Simulation summary

Ag2HgSnTe4 in Fmm2 / HSE06 / computed band gap: 0.25 eV
Cd8S5Se2Te in P3m1 / sX-LDA / computed band gap: 0.25 eV